Relaxed structures from a DFT study of the aqueous oxidation of the Ge-Si bond of GeH2(OH)-SiH3 (a cluster model of SiGe) by ClO⁻; 3 further explicit waters, multistep oxidation

They can include metastable forms and fragments. Learned potentials proposed many of the starting structures.

The reactants' complex (1 Cl, 1 Ge, 12 H, 5 O and 1 Si atoms, charge -1, singlet), relaxed in B3LYP-D4 in a continuum of water:
20
pbc="F F F"
O 1.305 -0.984 0.753
Ge 1.459 0.741 1.33
Si -0.683 1.804 1.155
O 0.254 -0.924 -1.67
Cl 0.922 -2.149 -2.643
O 1.157 1.473 -2.406
O -2.186 -1.571 -0.885
O -1.104 -2.073 1.67
H 0.949 -0.994 -0.188
H 2.541 1.428 0.465
H 1.964 0.596 2.778
H -0.524 3.281 1.218
H -1.567 1.371 2.267
H -1.319 1.441 -0.136
H 1.782 1.718 -1.708
H 0.831 0.565 -2.141
H -2.701 -0.751 -0.913
H -1.279 -1.317 -1.235
H -0.205 -1.733 1.458
H -1.594 -1.92 0.831

The products' complex (1 Cl, 1 Ge, 12 H, 5 O and 1 Si atoms, charge -1, singlet), relaxed in B3LYP-D4 in a continuum of water:
20
pbc="F F F"
O 1.408 0.16 1.358
Ge 1.766 -1.066 0.096
Si -1.059 -2.444 -0.449
O 0.187 -1.399 -0.738
Cl -1.921 2.706 0.033
O 1.188 2.682 0.372
O -0.619 0.873 -2.225
O -1.328 0.306 2.068
H 1.38 1.081 0.983
H 2.675 -0.484 -0.986
H 2.185 -2.338 0.831
H -2.339 -1.714 -0.6
H -0.958 -3.01 0.919
H -1.017 -3.555 -1.433
H 1.563 2.732 -0.521
H 0.211 2.758 0.236
H -1.052 1.434 -1.545
H -0.318 0.084 -1.729
H -1.577 1.028 1.451
H -0.375 0.166 1.879

An intermediate (1 Cl, 1 Ge, 12 H, 5 O and 1 Si atoms, charge -1, singlet), relaxed in B3LYP-D4 in a continuum of water:
20
pbc="F F F"
O -0.959 -1.32 0.967
Ge 0.203 -1.719 -0.419
Si 0.892 -0.134 -2.102
O -0.098 1.199 -1.105
Cl -0.123 2.786 -1.798
O 0.298 -0.247 3.081
O 1.205 1.764 1.333
O -2.571 0.696 -0.095
H -0.18 -0.7 2.332
H -0.454 -2.931 -1.136
H 1.423 -2.268 0.362
H 1.624 -1.379 -2.687
H 0.047 0.12 -3.304
H 2.119 0.706 -1.981
H -1.629 -0.659 0.676
H 1.004 -0.86 3.335
H 0.931 1.077 1.98
H 0.738 1.522 0.504
H -1.709 0.962 -0.503
H -2.762 1.384 0.56

An intermediate (1 Cl, 1 Ge, 12 H, 5 O and 1 Si atoms, charge -1, singlet), relaxed in B3LYP-D4 in a continuum of water:
20
pbc="F F F"
O -0.669 0.258 -2.364
Ge -1.332 0.379 -0.525
Si 0.367 1.896 0.218
O -1.942 0.396 1.614
Cl -3.273 -0.617 1.949
O 0.216 -0.88 2.538
O 1.671 -0.995 -2.113
O 1.829 -2.005 0.523
H -0.636 1.122 -2.802
H -1.227 -1.143 -0.354
H -2.737 0.921 -0.852
H 0.384 3.06 -0.71
H 0.168 2.408 1.598
H 1.699 1.242 0.147
H 0.705 -0.245 3.083
H -0.606 -0.392 2.246
H 1.649 -1.76 -2.707
H 0.807 -0.516 -2.275
H 1.23 -1.536 1.145
H 1.698 -1.594 -0.359
